First-principles data

Task: estimate the LAK on r2SCAN geometries result for a Ga atom (bonded to 5 O; 4.00 Å from the defect) at interstitial H (charge -1; as H on metal; nearest metals Ga at 1.6 Å, Ga at 2.1 Å, In at 2.9 Å, Ga at 3.0 Å and Ga at 3.0 Å) in amorphous In-Ga oxide (In:Ga = 1:5) (remark: such values missed their lab check; a learned potential made the glass; usually not the lowest form at this charge).
Answer: ⁷¹Ga quadrupolar coupling constant C_Q -24.1 MHz

Q: What does HSE06 on r2SCAN geometries give for a Ga atom (bonded to 4 O; 2.38 Å from the defect) at interstitial H (charge +1; as a hydroxyl; nearest metals Ga at 2.4 Å, Zn at 2.6 Å, Zn at 2.6 Å, Ga at 2.6 Å and Zn at 2.7 Å) in amorphous Ga-Zn mixed oxide with a molar Ga-to-Zn ratio of 1:1 (remark: such values missed their lab check; a learned potential made the glass)?
A: The ⁷¹Ga quadrupolar coupling constant C_Q is -9.2 MHz.

Task: estimate the r²SCAN result for a Ga atom (bonded to 5 O; 3.54 Å from the defect) at interstitial H (charge -1; as H on metal; nearest metals Zn at 1.7 Å, Ga at 1.7 Å, Ga at 2.8 Å, Ga at 3.0 Å and Ga at 3.4 Å) in amorphous Ga-Zn mixed oxide with a molar Ga-to-Zn ratio of 2:1 (remark: such values missed their lab check; a learned potential made the glass; usually not the lowest form at this charge).
Answer: ⁷¹Ga quadrupolar coupling constant C_Q -20.0 MHz and asymmetry parameter η of the electric field gradient tensor 0.74

Task: estimate the LAK on r2SCAN geometries result for a Ga atom (bonded to 4 O and 1 H; to 6 O without the defect; 2.13 Å from the defect) at an O vacancy holding one H (charge +1; as H on metal; the missing O was bonded to 3 Ga; nearest metals Ga at 1.8 Å, Ga at 2.3 Å, Ga at 3.1 Å, Zn at 3.1 Å and Ga at 3.5 Å) in amorphous Ga-Zn mixed oxide with a molar Ga-to-Zn ratio of 5:1 (remark: such values missed their lab check; a learned potential made the glass; the sign means little, as η is near 1).
Answer: ⁷¹Ga quadrupolar coupling constant C_Q 16.8 MHz

Task: estimate the LAK on r2SCAN geometries result for a Ga atom (bonded to 4 O; 3.94 Å from the defect) at an O vacancy holding one H (charge -1; as H on metal; the missing O was bonded to 3 In; nearest metals In at 1.9 Å, In at 2.2 Å, In at 2.2 Å, Zn at 3.5 Å and Zn at 3.5 Å) in amorphous indium gallium zinc oxide with an atomic ratio of In:Ga:Zn = 3:1:2 (remark: such values missed their lab check; a learned potential made the glass; it may ionize in a larger cell; metals trap two of the electrons, and in HSE06 such forms are almost never as stable as charge +1; includes a lasting rearrangement of the glass).
Answer: ⁷¹Ga quadrupolar coupling constant C_Q 8.6 MHz

Task: estimate the LAK on r2SCAN geometries result for a Ga atom (bonded to 4 O; 3.56 Å from the defect) at an O vacancy holding one H (charge +1; as H on metal; the missing O was bonded to 2 In, 1 Ga and 1 Zn; nearest metals Ga at 1.6 Å, Zn at 2.1 Å, In at 2.4 Å, In at 2.5 Å and Ga at 3.2 Å) in amorphous indium gallium zinc oxide with an atomic ratio of In:Ga:Zn = 4:1:1 (remark: such values missed their lab check; a learned potential made the glass).
Answer: ⁷¹Ga quadrupolar coupling constant C_Q 11.8 MHz

Q: What does r²SCAN give for a Ga atom (bonded to 4 O; 3.56 Å from the defect) at an O vacancy with one H 2.5 Å away (charge +1; as H on metal; the missing O was bonded to 3 Ga; the metals nearest to the vacant site are Ga at 1.8 Å, Ga at 2.2 Å, Ga at 2.3 Å, Zn at 2.8 Å and Ga at 3.1 Å) in amorphous In-Ga-Zn oxide (In:Ga:Zn = 1:4:1) (remark: such values missed their lab check; a learned potential made the glass; the sign means little, as η is near 1)?
A: The ⁷¹Ga quadrupolar coupling constant C_Q is -14.3 MHz and the asymmetry parameter η of the electric field gradient tensor is 0.92.

Q: What does HSE06 on r2SCAN geometries give for a Ga atom (bonded to 4 O; 2.57 Å from the defect) at interstitial H (charge +1; as a hydroxyl; nearest metals In at 2.5 Å, Ga at 2.6 Å, In at 2.7 Å, In at 2.7 Å and In at 2.7 Å) in amorphous indium gallium zinc oxide with an atomic ratio of In:Ga:Zn = 3:1:1 (remark: such values missed their lab check; a learned potential made the glass)?
A: The ⁷¹Ga quadrupolar coupling constant C_Q is -10.9 MHz.

Q: What does r²SCAN give for a Ga atom (bonded to 4 O; to 5 O without the defect; 3.50 Å from the defect) at an O vacancy (charge +2; the missing O was bonded to 2 In and 1 Zn; nearest metals Zn at 2.4 Å, Zn at 2.6 Å, In at 2.7 Å, In at 3.0 Å and In at 3.1 Å) in amorphous indium gallium zinc oxide with an atomic ratio of In:Ga:Zn = 2:1:3 (remark: such values missed their lab check; a learned potential made the glass)?
A: The ⁷¹Ga quadrupolar coupling constant C_Q is -13.6 MHz and the asymmetry parameter η of the electric field gradient tensor is 0.11.

Task: estimate the r²SCAN result for a Ga atom (bonded to 5 O; 3.97 Å from the defect) at interstitial H (charge +1; as a hydroxyl; nearest metals Ga at 2.5 Å, Zn at 2.6 Å, Zn at 2.8 Å, In at 2.9 Å and In at 2.9 Å) in amorphous indium gallium zinc oxide with an atomic ratio of In:Ga:Zn = 2:3:1 (remark: such values missed their lab check; a learned potential made the glass; the sign means little, as η is near 1).
Answer: ⁷¹Ga quadrupolar coupling constant C_Q 17.7 MHz and asymmetry parameter η of the electric field gradient tensor 0.91

Task: estimate the LAK on r2SCAN geometries result for a Ga atom (bonded to 4 O; 3.70 Å from the defect) at interstitial H (charge -1; as H on metal; nearest metals In at 1.8 Å, In at 2.7 Å, Zn at 2.8 Å, Zn at 2.9 Å and Zn at 3.5 Å) in amorphous indium gallium zinc oxide with an atomic ratio of In:Ga:Zn = 2:1:1 (remark: such values missed their lab check; a learned potential made the glass; usually not the lowest form at this charge; the sign means little, as η is near 1).
Answer: ⁷¹Ga quadrupolar coupling constant C_Q -10.3 MHz

Q: What does r²SCAN give for a Ga atom (bonded to 5 O; 3.66 Å from the defect) at an O vacancy (charge +2; the missing O was bonded to 3 Ga; nearest metals Ga at 1.6 Å, Ga at 2.1 Å, Ga at 2.2 Å, Ga at 3.1 Å and Ga at 3.3 Å) in amorphous Ga2O3 (remark: such values missed their lab check; a learned potential made the glass; includes a lasting rearrangement of the glass)?
A: The ⁷¹Ga quadrupolar coupling constant C_Q is 5.4 MHz and the asymmetry parameter η of the electric field gradient tensor is 0.64.

Task: estimate the HSE06 on r2SCAN geometries result for a Ga atom (bonded to 4 O; 2.78 Å from the defect) at an O vacancy with one H 2.5 Å away (charge -1; as H on metal; the missing O was bonded to 2 In and 2 Zn; the metals nearest to the vacant site are In at 1.7 Å, Zn at 1.8 Å, In at 2.1 Å, Zn at 2.3 Å and Ga at 3.4 Å) in amorphous InGaZnO4 of low density (5.24 g/cm³) (remark: such values missed their lab check; a learned potential made the glass; it may ionize in a larger cell; metals trap two of the electrons, and in HSE06 such forms are almost never as stable as charge +1).
Answer: ⁷¹Ga quadrupolar coupling constant C_Q 26.5 MHz

Task: estimate the LAK on r2SCAN geometries result for a Ga atom (neighbours O at 1.81, 1.84, 1.85 and 1.85 Å; nearest metal In at 3.07 Å; 2.44 Å from the defect) at interstitial H (charge +1; as a hydroxyl; nearest metals Ga at 2.4 Å, In at 2.8 Å, Ga at 2.8 Å, In at 3.0 Å and Ga at 3.1 Å) in amorphous In-Ga mixed oxide with a molar In-to-Ga ratio of 1:2 (remark: such values missed their lab check; a learned potential made the glass).
Answer: ⁷¹Ga quadrupolar coupling constant C_Q -13.3 MHz and asymmetry parameter η of the electric field gradient tensor 0.71

Task: estimate the r²SCAN result for a Ga atom (bonded to 5 O; 3.74 Å from the defect) at an O vacancy holding two H (charge +2; as one H on metal and a hydroxyl; the missing O was bonded to 2 Ga and 1 Zn; nearest metals Ga at 1.8 Å, Ga at 1.9 Å, Zn at 2.6 Å, Zn at 3.2 Å and Ga at 3.4 Å) in amorphous indium gallium zinc oxide with an atomic ratio of In:Ga:Zn = 1:3:6 (remark: such values missed their lab check; a learned potential made the glass).
Answer: ⁷¹Ga quadrupolar coupling constant C_Q -18.0 MHz and asymmetry parameter η of the electric field gradient tensor 0.33

Q: What does r²SCAN give for a Ga atom (bonded to 4 O; 2.71 Å from the defect) at an O vacancy holding one H (charge +1; as H on metal; the missing O was bonded to 3 In and 1 Ga; nearest metals In at 2.5 Å, In at 2.5 Å, In at 2.7 Å, Ga at 2.7 Å and In at 3.0 Å) in amorphous In-Ga mixed oxide with a molar In-to-Ga ratio of 1:1 (remark: such values missed their lab check; a learned potential made the glass; includes a lasting rearrangement of the glass)?
A: The ⁷¹Ga quadrupolar coupling constant C_Q is 12.4 MHz and the asymmetry parameter η of the electric field gradient tensor is 0.45.

Q: What does LAK on r2SCAN geometries give for a Ga atom (bonded to 4 O; 2.35 Å from the defect) at an O vacancy holding two H (charge +2; as one H on metal and a hydroxyl; the missing O was bonded to 1 In, 1 Ga and 1 Zn; nearest metals Ga at 1.7 Å, In at 2.3 Å, Zn at 2.4 Å, In at 3.3 Å and Zn at 3.4 Å) in amorphous indium gallium zinc oxide with an atomic ratio of In:Ga:Zn = 2:1:2 (remark: such values missed their lab check; a learned potential made the glass)?
A: The ⁷¹Ga quadrupolar coupling constant C_Q is 29.1 MHz.

Q: What does LAK on r2SCAN geometries give for a Ga atom (bonded to 4 O; 3.54 Å from the defect) at interstitial H (charge -1; as H on metal; nearest metals In at 1.8 Å, Zn at 2.1 Å, Ga at 2.7 Å, Zn at 3.1 Å and Ga at 3.5 Å) in amorphous indium gallium zinc oxide with an atomic ratio of In:Ga:Zn = 3:2:1 (remark: such values missed their lab check; a learned potential made the glass; usually not the lowest form at this charge)?
A: The ⁷¹Ga quadrupolar coupling constant C_Q is 20.0 MHz.

Task: estimate the r²SCAN result for a Ga atom (bonded to 4 O; 3.57 Å from the defect) at an O vacancy with one H 3.1 Å away (charge -1; as H on metal; the missing O was bonded to 2 Ga and 1 Zn; the metals nearest to the vacant site are In at 1.8 Å, Zn at 2.1 Å, Ga at 2.7 Å, In at 3.0 Å and Ga at 3.1 Å) in amorphous indium gallium zinc oxide with an atomic ratio of In:Ga:Zn = 1:1:2 (remark: such values missed their lab check; a learned potential made the glass; it may ionize in a larger cell; metals trap two of the electrons, and in HSE06 such forms are almost never as stable as charge +1).
Answer: ⁷¹Ga quadrupolar coupling constant C_Q 20.6 MHz and asymmetry parameter η of the electric field gradient tensor 0.34

Task: estimate the HSE06 on r2SCAN geometries result for a Ga atom (bonded to 5 O at 1.85 to 2.10 Å) in amorphous indium gallium zinc oxide with an atomic ratio of In:Ga:Zn = 1:2:1 (defect-free, quenched sample 7) (remark: such values missed their lab check; a learned potential made the glass).
Answer: ⁷¹Ga quadrupolar coupling constant C_Q -11.6 MHz

Q: What does r²SCAN give for a Ga atom (bonded to 4 O; 3.62 Å from the defect) at an O vacancy (charge +2; the missing O was bonded to 4 Zn; nearest metals Zn at 1.9 Å, Zn at 2.1 Å, Zn at 2.4 Å, Zn at 3.0 Å and Zn at 3.3 Å) in amorphous Ga-Zn mixed oxide with a molar Ga-to-Zn ratio of 1:2 (remark: such values missed their lab check; a learned potential made the glass)?
A: The ⁷¹Ga quadrupolar coupling constant C_Q is 18.7 MHz and the asymmetry parameter η of the electric field gradient tensor is 0.57.